Simulation summary

Crystal  Space group  System  Method  Remark  Result
β-Si3N4(0001) with 6.0 OH and 6.0 NH per nm²  -  reaction O-H* + Si2Cl6 → O-Si(SiCl3)Cl2* + HCl (first ligand exchange; SiCl3 = trichlorosilyl), 1.50 nm² cell  HSE06-D3(BJ)//r²SCAN+rVV10  not checked against measurements; a more strongly bound state lies off this path; the gas binds more strongly elsewhere, from where a barrier would be higher  adsorption energy before reaction (negative if bound) -0.53 eV
CH₃CHCH₃* dissociation to CH₃CHCH₂* + H* on the Ti₅Si₃(0001) surface exposing both Si and Ti  -  -  rev-vdW-DF2  not checked against measurements; the program warned about an electronic state  reaction energy (each species adsorbed separately) -0.80 eV
potassium interstitial in amorphous Sc₂O₃  -  charge q = +1, average of all cells  r²SCAN  not checked against measurements; a learned potential made the glass; a lower path may be missing  barrier to migrate 10 Å from its lowest site 3.45 eV
pristine Cu(111)  -  C atom (bonded to 3 H and C; one of 6 alike) of intact adsorbed Mo(NtBu)2(NMe2)2, adsorbed at an areal density of 0.67/nm²  PBEsol ΔSCF on r²SCAN+rVV10 geometries  its lab check passed, but had no case like this; the hole is probably overscreened in this small cell; a charge-transfer final state, so the main line may lie higher  core-level C 1s binding energy (from the Fermi level, calibrated to one measured line) 285.19 eV
amorphous GaZnO_x (Ga/Zn = 1/5)  -  Ga atom (neighbours O at 1.81, 1.84 and 1.85 Å; H at 1.61 Å; nearest metal Zn at 2.95 Å; 1.61 Å from the defect) at an O vacancy holding one H (charge +1; as H on metal; the missing O was bonded to 1 Ga and 3 Zn; nearest metals Zn at 1.9 Å, Ga at 2.0 Å, Zn at 2.0 Å, Zn at 2.4 Å and Zn at 3.1 Å)  HSE06 on r²SCAN geometries  such values missed their lab check; a learned potential made the glass; the sign means little, as η is near 1  quadrupole coupling C_Q of ⁷¹Ga -8.3 MHz; field-gradient asymmetry η 0.95
amorphous Al2SiO5  -  reaction Si-O + H2 → Si-H + H-O of one molecule with one Si-O bond, mean over 3 typical bonds  PBE0-D3(BJ) on r²SCAN+rVV10 geometries  barely checked against measurements; a learned potential made the glass; probably about 0.2 eV too low, to judge by coupled cluster on molecules; the search is unsure in glasses with a metal; at some sites the attacked bond doesn't fully break  transition-state energy (relative to the free gas and the empty glass) 2.62 eV; activation barrier (from the molecule's lowest state beside the bond) 2.61 eV
a free-standing (100) film of 6 cation layers cut from antipolar orthorhombic (Pbca) ZrO2  -  indexed on a 10.1 × 5.3 × 5.1 Å cell, with 4 H2O taken up on each face per 27 Å² cell  r²SCAN+rVV10  not checked against measurements; the bare film is only metastable; some molecules are loosely bound and turn easily; sensitive to the arrangement of H  change in ionisation energy from the bare film (from the bulk band edge, mean of both faces) 0.17 eV
Ge (germanium)  -  Al-O pair (Al_Ge–Oᵢ), at the measured lattice, charge -1, Cs symmetry, local vibrational mode: the 2nd highest of 4  r²SCAN  -  isotope shift of the harmonic wavenumber (¹⁸O in place of ¹⁶O at the defect's O) -11.2 cm-1
Si (silicon)  -  S-vacancy complex (S_Si–V_Si), energetically preferred configuration in each charge state  HSE06  -  relaxation volume (charge -1, Fermi level at the valence band top) -19.1 Å³; relaxation volume (charge -1, Fermi level at the conduction band bottom) -16.3 Å³; slope of the formation energy with tensile biaxial strain in the (001) plane (charge -1, Fermi level at the valence band top, minimum over orientations) 119 meV/%; slope of the formation energy with tensile biaxial strain in the (001) plane (charge -1, Fermi level at the valence band top, maximum over orientations) 204 meV/%; slope of the formation energy with tensile strain under uniaxial stress along [110] (charge -1, Fermi level at the valence band top, minimum over orientations) 19 meV/%; slope of the formation energy with tensile strain under uniaxial stress along [110] (charge -1, Fermi level at the valence band top, maximum over orientations) 172 meV/%
amorphous ZrO2 on amorphous Al2O3  -  O atom (bonded to 3 Zr at 2.08 to 2.18 Å; 2.6 Å from the defect's centre; 4.5 Å into the amorphous ZrO2 from the other interface) at an O vacancy (charge 0; 5.5 Å into the amorphous ZrO2 from the interface) in a stack  PBEsol ΔSCF on HSE06 geometries  atoms' shifts narrowly missed their lab check; one small model of the interface  core-level O 1s binding-energy shift (relative to the mean line inside the amorphous ZrO2 without the defect) -0.12 eV; initial-state part of the O 1s shift (relative to the mean line inside the amorphous ZrO2 without the defect) 0.01 eV; final-state (screening) part of the O 1s shift (relative to the mean line inside the amorphous ZrO2 without the defect) -0.13 eV
bare monoclinic HfO2(001)  -  Cl atom (bonded to Al, and to Hf of the surface) of intact adsorbed AlMe2Cl, coverage 0.95 per nm²  PBEsol ΔSCF on r²SCAN+rVV10 geometries  its lab check passed, but had no case like this; the surface is metastable, as it has a lower form; a bond of the surface opens  core-level Cl 2p3/2 binding energy (from the vacuum level of the adsorbate-free surface, calibrated to one measured line) 204.98 eV
HfZrO₄ (HZO)  Pc  C-H pair (C_O–Hᵢ), O site, 2 Hf + 2 Zr neighbours at a mean 2.19 Å, net moment 1 μB at charge 0 and 0 μB at charge -1, metastable form at charge 0  HISS  one charge is never the lowest (negative U); the host also self-traps holes; such values missed their lab check  vertical emission energy if radiative (hole capture at charge -1) 2.02 eV; vertical photoionization energy (hole release from charge 0) 4.29 eV
reaction SiH₂Cl₂* → SiHCl₂* + H* on Si-terminated PtSi(011) (axes b < a < c) precovered with 6.3 Cl per nm²  -  in-plane cell area 1.58 nm²  harmonic transition-state theory on RPBE//rev-vdW-DF2  the surface itself rearranges; the reactant is unbound in this method, so this means little  log10 of the forward rate constant in s⁻¹ (200 °C) -7.3; log10 of the forward rate constant in s⁻¹ (300 °C) -4.1; log10 of the forward rate constant in s⁻¹ (400 °C) -1.8
F_S in a puckered SnS single layer without substrate  -  -  r²SCAN+rVV10  not checked against measurements  formation energy when neutral (from F2 gas and α-S) -1.43 eV
ZnO (zinc oxide)  -  N dopant on an O site (N_O), +1 charge state with 2 unpaired e⁻  HSE06 (partly with r²SCAN force constants) + T-matrix  not checked against measurements; the defect's scattering is probably a little low; a charged defect's resonance can depend on the cell's size; leaves out scattering by the defect's spin or reorientation; from a small supercell, whose images affect the defect strongly  lowest resonant phonon-scattering frequency (sharp or broad, from the scattering phase shifts) 1.9 THz
non-polar orthorhombic HfO₂ (space group Pbcn) co-doped with 6.25 cat.% Mg and 6.25 cat.% W  -  0 GPa, Hf₂₈Mg₂W₂O₆₄ quasirandom supercell, single configuration  r²SCAN+rVV10  not checked against measurements  energy relative to the polar Pca21 phase 36.6 meV per formula unit
α-cristobalite SiO2(101) with 4.9 single silanols per nm²  -  band of the bend of OH bonded to Si (mixed with the Si-O stretch of OH bonded to Si; the higher in wavenumber of 2 such; 2 modes per cell) at the reacting site after the step Hf-O-H* + HfCl4 → Hf-O-HfCl3* + HCl (earlier: HfCl4 binds at O-H and loses Cl as HCl, then H2O replaces the grafted group's Cl with OH, releasing HCl (three times)), 1.6 nm² cell  r²SCAN+rVV10  such values missed their lab check in r2SCAN+rVV10; the product may have lower forms  harmonic wavenumber of the band's lowest mode 918 cm-1; harmonic wavenumber of the band's highest mode 931 cm-1
NiSi2  Fm-3m  O trapped at a vacancy of Si, O next to 1 Si and 2 Ni  r²SCAN  not checked against measurements  binding energy of interstitial O to the vacancy (positive if they attract, without zero-point energy) 0.24 eV; binding energy of interstitial O to the vacancy (positive if they attract, with zero-point energy) 0.26 eV
outward F diffusion at the Ru/Si-terminated (110) facet of CsCl-type RuSi  -  least strongly bound atom of the F adlayer (9.6 nm⁻², 7 per cell), from its lowest-energy site within 2.15 Å below the surface to its lowest-energy adsorption site, other adatoms remaining on the surface  BEEF-vdW on rescaled rev-vdW-DF2 geometries  not checked against measurements; a host atom moved far off its site; metastable, as a structure with a displaced host atom lies over 1 eV lower; the saddle leads to a state with a displaced host atom; not the effective barrier, as the route passes a lower minimum that would trap the atom  energy of the saddle point relative to the starting site (without zero-point energy) 0.21 eV
amorphous InZnO_x (In/Zn = 2/1)  -  O atom (bonded to 3 In; 3.43 Å from the defect) at an O vacancy holding one H (charge -1; as H on metal; the missing O was bonded to 2 In and 2 Zn; nearest metals Zn at 1.8 Å, In at 1.8 Å, Zn at 2.3 Å, In at 2.3 Å and Zn at 3.3 Å)  LAK on r²SCAN geometries  such values missed their lab check; a learned potential made the glass; the structure isn't a minimum in HSE06; it may ionize in a larger cell; metals trap two of the electrons, and in HSE06 such forms are almost never as stable as charge +1  quadrupole coupling C_Q of ¹⁷O 3.66 MHz
amorphous In-Ga-Zn oxide (In:Ga:Zn = 3:2:1)  -  O atom (bonded to 2 In and 1 Ga; 3.04 Å from the defect) at an O vacancy holding two H (charge 0; as two H on metals; the missing O was bonded to 2 In and 1 Ga; nearest metals Ga at 2.0 Å, In at 2.0 Å, In at 2.2 Å, Ga at 3.2 Å and Ga at 3.4 Å)  r²SCAN  not checked against measurements; a learned potential made the glass; with the core hole its sign may differ  initial-state O 1s binding-energy shift (relative to its element's mean in the defect-free film) -0.03 eV; initial-state O 1s binding-energy shift (relative to the same atom without the defect) 0.00 eV
La-doped cubic SrTiO₃ (Pm-3m) with 3.7% of the Sr sites substituted (6.2×10²⁰ cm⁻³)  -  neutral dopants in a periodic supercell, undoped r2SCAN lattice parameters, without SOC  LAK on r²SCAN geometries  not checked against measurements; forms that distort the whole host were lower  Fermi level above the conduction band edge (undoped host with as many electrons in jellium) 0.109 eV
Mo((CH3)3CN)2Cl2 adsorbed on Mo(110) precovered with 14.3 Zn per nm²  -  in-plane cell area 1.75 nm²  optB88-vdW//rev-vdW-DF2  the same calculation in rev-vdW-DF2 missed its lab check on clean surfaces; an adsorbed state may be short-lived; it may split as it lands; the clean surface was searched harder than the layer  change in adsorption energy from the clean surface (positive if weaker) 3.95 eV
reaction Ru(Me-amd)2(CO)2* → Ru(Me-amd)2(CO)* + CO* on Ru(0001) precovered with 5.0 CH3 per nm²  -  1.59 nm² cell, Me-amd: N,N'-dimethylacetamidinate  harmonic transition-state theory on rev-vdW-DF2  this method missed its lab check on clean surfaces' barriers; may be too fast, as any rise to the separated fragments isn't counted  log10 of the forward rate constant in s⁻¹ (200 °C) 7.3; log10 of the forward rate constant in s⁻¹ (300 °C) 8.4; log10 of the forward rate constant in s⁻¹ (400 °C) 9.3
amorphous In-Zn oxide (In:Zn = 1:2)  -  O atom (neighbours Zn at 2.00 Å (which has 3 O), Zn at 2.02 Å (4 O), In at 2.11 Å (4 O), In at 2.31 Å (6 O); 2.66 Å from the defect) at an O vacancy (charge 0; the missing O was bonded to 2 In and 2 Zn; nearest metals In at 1.8 Å, Zn at 1.8 Å, Zn at 2.5 Å, In at 2.7 Å and Zn at 3.1 Å)  HSE06 ΔSCF on r²SCAN geometries  not checked against measurements; a learned potential made the glass  core-level O 1s binding-energy shift (relative to its element's mean in the defect-free film) 0.44 eV
W on Ga's site with added H near the interface of amorphous Al2O3 on β-Ga2O3(-201)  -  0.3 Å into β-Ga₂O₃ from interface 1  HISS  one site in one model; a metastable level in HSE06; the passivant doesn't stay bonded at the defect; not checked against measurements  transition level above valence band of β-Ga2O3 (+3/+2) 3.87 eV; transition level above valence band of β-Ga2O3 (+2/+1) 4.35 eV
molybdenum interstitial in amorphous As₂Se₃  -  charge +3 e, most stable site in each amorphous cell, cell-averaged  r²SCAN  a learned potential made the glass; the guest binds to a flaw of the glass in some cells  Bader charge of Mo 1.18 e; net spin moment 1 μB
Mn diffusion along the Σ5 (310)[001] symmetric tilt grain boundary in fcc Rh  -  -  PBEsol  the same calculation in r2SCAN missed its lab check  migration barrier of the pair of substitutional Mn and a vacancy on Rh sites (along [001]) 0.80 eV; migration barrier of the pair of substitutional Mn and a vacancy on Rh sites (along [1-30]) 0.99 eV; migration barrier of the Mn interstitial or interstitialcy (along [001]) 0.76 eV; migration barrier of the Mn interstitial or interstitialcy (along [1-30]) 0.95 eV
single Rh atom adsorbed on monolayer 1T-SnS₂  -  -  rev-vdW-DF2  the same calculation in r2SCAN+rVV10 missed its lab check on metal adatoms  adsorption energy from the free atom (negative if bound) -5.165 eV
aqueous-phase scission of the silicon–oxygen bond in Si(OSiH₃)F₂-OSiH₃ (a molecular model for SiO₂) by the F⁻ ion  -  no further explicit waters, etchant at 1 mol/L, associative path  ωB97M-V/C-PCM//B3LYP-D4  this method missed its lab check; rough, as its top isn't a saddle; with so few waters the barrier may be far off  Gibbs energy barrier at 25 °C (largest rise from the reactants or any minimum reached first) 138.9 kJ/mol; log10 of the Eyring rate per bond in s⁻¹ (25 °C, 1 mol/L of etchant) -11.5
amorphous In-Ga-Zn oxide (In:Ga:Zn = 1:1:2)  -  O atom (bonded to 2 Ga and 1 Zn; 3.66 Å from the defect) at an O vacancy (charge 0; the missing O was bonded to 2 Ga and 1 Zn; nearest metals Zn at 1.5 Å, Ga at 1.8 Å, Ga at 2.1 Å, Zn at 3.1 Å and Zn at 3.3 Å)  r²SCAN  not checked against measurements; a learned potential made the glass; includes a lasting rearrangement of the glass; with the core hole its sign may differ  initial-state O 1s binding-energy shift (relative to its element's mean in the defect-free film) -0.22 eV; initial-state O 1s binding-energy shift (relative to the same atom without the defect) -0.03 eV
amorphous GaZnO_x (Ga/Zn = 1/2)  -  O atom (bonded to 4 Zn; 2.72 Å from the defect) at interstitial H (charge -1; as H on metal; nearest metals Zn at 1.7 Å, Zn at 1.8 Å, Zn at 2.7 Å, Zn at 3.0 Å and Zn at 3.3 Å)  HSE06 on r²SCAN geometries  such values missed their lab check; a learned potential made the glass; usually not the lowest form at this charge; includes a lasting rearrangement of the glass  quadrupole coupling C_Q of ¹⁷O 2.57 MHz